Simulation summary

Compound; Symmetry; Functional; Remark; Excess enthalpy over a mechanical mixture of C2/m Ca₃WO₆ and C2/m Pb₃WO₆ [meV/atom]
Ca₂O₆PbW; C2/m, No. 12; MACE-MPA-0 (machine-learned potential); doubtful: the cell and its end members may not have kept one structure; 53.20